crystal, symmetry, functional, result, experimental value
Na3TeO3F3, R3, r2SCAN+rVV10, density 3.84 g/cm³; energy above competing phases 51 meV/atom; cohesive energy 3.85 eV/atom, -
TiP, P63/mmc, r2SCAN, energy of formation -1.3 eV/atom, "formation enthalpy = -283 kJ/mol (hexagonal, 298 K)"